Calculated properties

Sb2Ga3AlP6 [P1] by DFT-PBE → crystal density 4.142 g cm⁻³, mean NN distance 2.429 Å, lattice parameter a 3.943 Å, b-axis length 6.756 Å, unit-cell parameter c 10.27 Å, average Sb-site bond length (4 nearest neighbors) 2.711 Å
InB2N3 [P63/mmc] by rev-vdW-DF2 → crystal density 4.026 g cm⁻³, mean NN distance 1.850 Å, lattice parameter a 2.575 Å, unit-cell parameter c 25.63 Å, average In-site bond length (6 nearest neighbors) 2.575 Å
AsTaS4 [Cmmm] by DFT-PBEsol → crystal density 5.158 g cm⁻³, mean NN distance 2.430 Å, lattice parameter a 8.289 Å, b-axis length 8.447 Å, unit-cell parameter c 3.533 Å, average S-site bond length (3 nearest neighbors) 2.461 Å
Li2AlGa2As [P3m1] by DFT-PBEsol → crystal density 4.005 g cm⁻³, mean NN distance 2.631 Å, lattice parameter a 4.256 Å, unit-cell parameter c 6.748 Å, average Al-site bond length (10 nearest neighbors) 2.745 Å
La3Pb [Pm-3m] by DFT-PBEsol → crystal density 8.372 g cm⁻³, mean NN distance 3.524 Å, lattice parameter a 4.983 Å, average Pb-site bond length (12 nearest neighbors) 3.524 Å
B2 TaW by DFT-PBE → crystal density 17.78 g cm⁻³, mean NN distance 2.808 Å, lattice parameter a 3.242 Å, min. NN distance for W 2.808 Å
Ta2NbSbO10 [Pmm2] by DFT-PBEsol → crystal density 7.047 g cm⁻³, mean NN distance 1.928 Å, lattice parameter a 3.799 Å, b-axis length 7.379 Å, unit-cell parameter c 6.191 Å, average Sb-site bond length (5 nearest neighbors) 1.949 Å
TiAlN2 [P4/mmm] by DFT-PBEsol → crystal density 4.785 g cm⁻³, mean NN distance 2.064 Å, lattice parameter a 2.919 Å, unit-cell parameter c 4.188 Å, average Ti-site bond length (6 nearest neighbors) 2.074 Å
BaSc2Si2O8 [P-3] by DFT-PBEsol → crystal density 3.196 g cm⁻³, mean NN distance 1.764 Å, lattice parameter a 5.489 Å, unit-cell parameter c 8.192 Å, average Sc-site bond length (4 nearest neighbors) 1.968 Å
ZrGe3O8 [Pm] by DFT-PBEsol → crystal density 4.494 g cm⁻³, mean NN distance 1.813 Å, lattice parameter a 5.066 Å, b-axis length 3.779 Å, unit-cell parameter c 8.438 Å, cell angle beta (conventional cell) 90.91 deg
FeNiO2 [Fd-3m] by DFT-PBE (remark: not the ground state) → crystal density 6.221 g cm⁻³, mean NN distance 2.134 Å, lattice parameter a 8.554 Å
NbRu2Co3 [P3m1] by DFT-PBEsol → crystal density 10.40 g cm⁻³, mean NN distance 2.499 Å, lattice parameter a 2.650 Å, unit-cell parameter c 12.40 Å, average Nb-site bond length (12 nearest neighbors) 2.701 Å
SrMgSeTe [R3m] by DFT-PBE → crystal density 4.583 g cm⁻³, mean NN distance 2.975 Å, lattice parameter a 4.334 Å, unit-cell parameter c 21.28 Å, average Sr-site bond length (6 nearest neighbors) 3.207 Å
Al6P3As2Sb [Cm] by DFT-r2SCAN → crystal density 3.223 g cm⁻³, mean NN distance 2.410 Å, lattice parameter a 20.77 Å, b-axis length 3.999 Å, unit-cell parameter c 6.929 Å, cell angle beta (conventional cell) 109.5 deg
Li2CaSi [P4/mmm], P4/mmm order with 67% unlike pairs by DFT-PBE → crystal density 1.596 g cm⁻³, mean NN distance 3.041 Å
Al3GaO6 [R-3], R-3 atomic arrangement with 50% mixed pairs by DFT-PBEsol → crystal density 4.625 g cm⁻³, mean NN distance 1.870 Å, lattice parameter a 4.833 Å, unit-cell parameter c 26.27 Å